Computed values

Formula  System  Functional  Remark  Lower bound on log10 of the ratio of uptake rates, Mo(110) to Si$_3$N$_4$, at 400 °C  Lower bound on log10 of the ratio of uptake rates, Mo(110) to Si$_3$N$_4$, at 550 °C  Upper limit of log10 of the uptake rate on Mo(110) over that on Si$_3$N$_4$ at 400 °C  Upper limit of log10 of the uptake rate on Mo(110) over that on Si$_3$N$_4$ at 550 °C
pristine Mo(110) compared with an amorphous Si$_3$N$_4$ surface carrying 4.3 NH$_2$ and 4.3 NH groups per nm²  initial uptake of MoCl5 after the inhibitor hexafluoroacetylacetone (enol) (100 Pa; a full layer wherever it stays), precursor at 10 Pa  transition-state theory on rev-vdW-DF2//r2SCAN+rVV10 (no better than guessing on published processes)  this method missed its lab check on sticking probabilities; first steps on ideal surfaces, not a film's selectivity; one patch of a glass that a learned potential made; the limits are for a further step that takes 1 s or no time; the slab has a lower form; this approach missed its lab check on selectivity; uptake on Mo(110) is rough; uptake on Si3N4 is rough  -1.7  -3.8  1.6  1.4